Computed values

Calculations on hexagonal HfOSc2 in P6_3/mmc with vdW-DF3-opt1 yield an average DOS within approximately ±0.2 eV of the Fermi level of 0.783 states/eV per atom. Calculations on hexagonal CoSe (cobalt monoselenide) in P6_3/mmc with r²SCAN yield an average DOS within approximately ±0.2 eV of the Fermi level of 0.729 states/eV per atom, an intraband plasma frequency ω_p (isotropic average) of 4.628 eV, an intraband plasma energy for polarisation parallel to the basal plane of 3.780 eV, a Drude plasma energy ħω_p along the c axis of 5.973 eV, an orientationally averaged ρλ figure of merit of 9.763 10⁻¹⁶ Ω m² and a basal-plane ρλ of 14.03 10⁻¹⁶ Ω m².